Simulation summary

1. largely disordered CaCd on top of Al2O3, with 2 interfacial O atoms per nm²: r2SCAN with HSE06 band edges (remark: a learned potential made the glass; doubtful) Schottky barrier height for holes 5.205 eV
2. interface between La0.6Ca0.4O1.3 and GaN: r2SCAN with hybrid band edges (remark: a learned potential made the glass) ΔE_v (barrier for holes) 0.214 eV
3. amorphous Sc0.9Nd0.1O1.29N0.14 on GaN: r2SCAN with hybrid band edges (remark: a learned potential made the glass; 4f levels left out) ΔE_v (barrier for holes) -0.06 eV
4. crystalline W3Mo on top of Al2O3, with 2 interfacial O atoms per nm²: r2SCAN with HSE06 band edges (remark: a learned potential made the glass; doubtful) Schottky barrier height for holes 3.824 eV
5. interface between Ga0.6Er0.4O1.09N0.27 and 4H-SiC: r2SCAN with hybrid band edges (remark: a learned potential made the glass; 4f levels left out) ΔE_v (barrier for holes) 1.75 eV
6. CuRe on top of SiO2: r2SCAN with HSE06 band edges (remark: a learned potential made the glass; doubtful) Schottky barrier height for holes 5.293 eV
7. crystalline MoC on top of Al2O3, with 2 interfacial O atoms per nm²: r2SCAN with HSE06 band edges (remark: a learned potential made the glass; doubtful) Schottky barrier height for holes 3.913 eV
8. interface between CaHfO3 and 4H-SiC: r2SCAN with hybrid band edges (remark: a learned potential made the glass) ΔE_v (barrier for holes) 2.524 eV
9. crystalline Nb3ScC4 on amorphous HfO2 with 2 O/nm² between them: r2SCAN with HSE06 band edges (remark: a learned potential made the glass; doubtful) Schottky barrier height for holes 4.214 eV
10. crystalline TiAlN2 on top of HfO2, with 7 interfacial O atoms per nm²: r2SCAN with HSE06 band edges (remark: a learned potential made the glass; doubtful) Schottky barrier height for holes 1.861 eV
11. hexagonal Ru (10-10) on top of cubic PbS (100): r2SCAN+rVV10 with HSE06 band edges (remark: this method failed a lab check: a barrier's change between two metals on one substrate) Schottky barrier height for holes 0.25 eV
12. interface between Ta0.6Dy0.4O2.1 and GaN: r2SCAN with hybrid band edges (remark: a learned potential made the glass; 4f levels left out) ΔE_v (barrier for holes) 1.194 eV
13. crystalline Zr3WN4 on amorphous ZrO2: r2SCAN with HSE06 band edges (remark: a learned potential made the glass; doubtful) Schottky barrier height for holes 4.268 eV
14. Ru3In on top of ZrO2: r2SCAN with HSE06 band edges (remark: a learned potential made the glass; doubtful) Schottky barrier height for holes 3.695 eV
15. crystalline TiZrC2 on amorphous Al2O3 with 4.5 O/nm² between them: r2SCAN with HSE06 band edges (remark: a learned potential made the glass; doubtful) Schottky barrier height for holes 4.61 eV
16. largely disordered Tl3Nb on top of Al2O3: r2SCAN with HSE06 band edges (remark: a learned potential made the glass; doubtful) Schottky barrier height for holes 4.415 eV